Computed values

1. B₄C (Cm, No. 8), interstitial Cr: HSE06 (remark: a lower state may be missing; this method missed its lab check on levels) 0–0 transition energy for electron capture starting from charge state +2 2.62 eV, relaxation energy E_rel (electron capture, initial charge +2) 0.20 eV, mean phonon energy ħω for electron capture at q = +2 90 meV, lower bound on the Huang–Rhys factor S for electron capture in charge state +2 2.2, classical barrier for electron capture by multiphonon emission at a center of charge +2 7.32 eV, emission peak energy for radiative electron capture in charge state +2 2.42 eV